DFT results

CF2 on the fluorinated rutile GeO2(110) surface carrying 5.6 terminal and 5.6 bridging F atoms per nm², adsorbed without dissociation, 0.93/nm² by r2SCAN+rVV10 (remark: at best metastable, as a reacted form is lower in r2SCAN+rVV10) → deformation energy of the surface 0.01 eV, deformation energy of the adsorbate 0.00 eV, interaction energy of the deformed adsorbate and surface -0.30 eV, nonlocal dispersion term of the adsorption energy -0.13 eV, zero-point energy change on adsorption 0.03 eV, highest harmonic wavenumber of the adsorbate 1220 cm-1
InMe3 adsorbed on amorphous Si3N4 with 4.3 F and 4.3 NH per nm², coverage 0.86 per nm², intact by r2SCAN+rVV10 (remark: one small patch, and a learned potential made the glass; the surface is metastable, as it has a lower form) → deformation energy of the surface 0.05 eV, deformation energy of the adsorbate 0.13 eV, interaction energy of the deformed adsorbate and surface -1.02 eV, nonlocal dispersion term of the adsorption energy -0.39 eV